DFT results

In-Ga-O in the amorphous phase (In:Ga at. ratio 2:1), O atom (neighbours Ga at 1.97 Å (which has 4 O), In at 2.17 Å (5 O), In at 2.22 Å (6 O), In at 2.24 Å (5 O); 2.65 Å from the defect) at an O vacancy (charge 0; the missing O was bonded to 4 In; nearest metals In at 1.8 Å, In at 1.9 Å, In at 2.4 Å, In at 2.5 Å and Ga at 3.5 Å) by LAK on r²SCAN geometries (remark: such values missed their lab check; a learned potential made the glass) -> nuclear quadrupole coupling constant C_Q of ¹⁷O 1.69 MHz, asymmetry ηQ of the quadrupole coupling tensor 0.51
amorphous mixed oxide of indium, gallium and zinc in the atomic proportions 3:1:1, O atom (bonded to 3 In and 1 Zn; 3.46 Å from the defect) at interstitial H (charge -1; as H on metal; nearest metals Zn at 1.6 Å, In at 2.0 Å, In at 2.7 Å, Ga at 3.1 Å and In at 3.4 Å) by LAK on r²SCAN geometries (remark: such values missed their lab check; a learned potential made the glass; usually not the lowest form at this charge; the sign means little, as η is near 1) -> nuclear quadrupole coupling constant C_Q of ¹⁷O -2.21 MHz
In-Ga-O in the amorphous phase (In:Ga at. ratio 1:2), O atom (bonded to 1 In and 2 Ga at 1.83 to 2.20 Å), pristine, quenched model 5 by HSE06 on r²SCAN geometries (remark: such values missed their lab check; a learned potential made the glass) -> nuclear quadrupole coupling constant C_Q of ¹⁷O 3.60 MHz
amorphous In-Ga-Zn oxide (In:Ga:Zn = 2:1:1), O atom (bonded to 4 In; 3.95 Å from the defect) at interstitial H (charge +1; as a hydroxyl; nearest metals Ga at 2.3 Å, In at 2.6 Å, In at 2.8 Å, Ga at 3.1 Å and In at 3.2 Å) by DFT (r2SCAN) (remark: such values missed their lab check; a learned potential made the glass; includes a lasting rearrangement of the glass) -> nuclear quadrupole coupling constant C_Q of ¹⁷O -1.39 MHz, asymmetry ηQ of the quadrupole coupling tensor 0.39
Ga-Zn-O in the amorphous phase (Ga:Zn at. ratio 1:5), O atom (bonded to 4 Zn; 2.93 Å from the defect) at interstitial H (charge -1; as a hydroxyl; nearest metals Zn at 2.4 Å, Zn at 2.5 Å, Zn at 2.5 Å, Zn at 2.8 Å and Zn at 3.1 Å) by DFT (r2SCAN) (remark: such values missed their lab check; a learned potential made the glass; it may ionize in a larger cell; metals trap two of the electrons, and in HSE06 such forms are almost never as stable as charge +1) -> nuclear quadrupole coupling constant C_Q of ¹⁷O 2.21 MHz, asymmetry ηQ of the quadrupole coupling tensor 0.68
In-Ga-O in the amorphous phase (In:Ga at. ratio 1:5), O atom (bonded to 1 In and 2 Ga; 3.55 Å from the defect) at interstitial H (charge +1; as a hydroxyl; nearest metals Ga at 2.3 Å, Ga at 2.5 Å, Ga at 2.7 Å, In at 2.9 Å and In at 3.1 Å) by DFT (r2SCAN) (remark: such values missed their lab check; a learned potential made the glass) -> nuclear quadrupole coupling constant C_Q of ¹⁷O 4.41 MHz, asymmetry ηQ of the quadrupole coupling tensor 0.28
amorphous Ga-Zn oxide (Ga:Zn = 2:1), O atom (bonded to 3 Ga; 2.34 Å from the defect) at interstitial H (charge +1; as a hydroxyl; nearest metals Zn at 2.4 Å, Zn at 2.5 Å, Ga at 2.6 Å, Zn at 2.7 Å and Ga at 3.0 Å) by LAK on r²SCAN geometries (remark: such values missed their lab check; a learned potential made the glass; includes a lasting rearrangement of the glass) -> nuclear quadrupole coupling constant C_Q of ¹⁷O 5.88 MHz
amorphous Ga-Zn oxide (Ga:Zn = 1:2), O atom (bonded to 2 Ga and 1 Zn; 3.25 Å from the defect) at an O vacancy holding one H (charge +1; as H on metal; the missing O was bonded to 1 Ga and 3 Zn; nearest metals Ga at 1.8 Å, Zn at 2.3 Å, Zn at 2.4 Å, Zn at 2.5 Å and Zn at 3.6 Å) by DFT (r2SCAN) (remark: such values missed their lab check; a learned potential made the glass; the sign means little, as η is near 1) -> nuclear quadrupole coupling constant C_Q of ¹⁷O 4.29 MHz, asymmetry ηQ of the quadrupole coupling tensor 0.91
amorphous mixed oxide of indium, gallium and zinc in the atomic proportions 1:4:1, O atom (bonded to 3 In; 2.72 Å from the defect) at an O vacancy holding one H (charge -1; as H on metal; the missing O was bonded to 3 Ga; nearest metals Ga at 1.7 Å, Ga at 1.7 Å, Ga at 1.7 Å, Ga at 3.5 Å and Ga at 3.7 Å) by LAK on r²SCAN geometries (remark: such values missed their lab check; a learned potential made the glass; metals trap two of the electrons, and in HSE06 such forms are almost never as stable as charge +1) -> nuclear quadrupole coupling constant C_Q of ¹⁷O 5.48 MHz
amorphous mixed oxide of indium, gallium and zinc in the atomic proportions 2:3:1, O atom (bonded to 3 In and 1 Zn; 3.32 Å from the defect) at an O vacancy holding one H (charge +1; as H on metal; the missing O was bonded to 3 In; nearest metals In at 2.0 Å, In at 2.1 Å, In at 2.4 Å, Ga at 3.1 Å and Zn at 3.3 Å) by LAK on r²SCAN geometries (remark: such values missed their lab check; a learned potential made the glass) -> nuclear quadrupole coupling constant C_Q of ¹⁷O -2.09 MHz
In-Zn-O in the amorphous phase (In:Zn at. ratio 2:1), O atom (bonded to 3 In and 1 Zn; 3.15 Å from the defect) at interstitial H (charge +1; as a hydroxyl; nearest metals Zn at 2.4 Å, In at 2.6 Å, In at 2.8 Å, In at 2.8 Å and In at 3.4 Å) by LAK on r²SCAN geometries (remark: such values missed their lab check; a learned potential made the glass; includes a lasting rearrangement of the glass) -> nuclear quadrupole coupling constant C_Q of ¹⁷O -3.08 MHz
glassy In2O3, O atom (bonded to 4 In; 2.74 Å from the defect) at an O vacancy (charge 0; the missing O was bonded to 4 In; nearest metals In at 1.9 Å, In at 2.0 Å, In at 2.4 Å, In at 2.5 Å and In at 3.6 Å) by HSE06 on r²SCAN geometries (remark: such values missed their lab check; a learned potential made the glass; it may ionize in a larger cell; the sign means little, as η is near 1) -> nuclear quadrupole coupling constant C_Q of ¹⁷O -1.84 MHz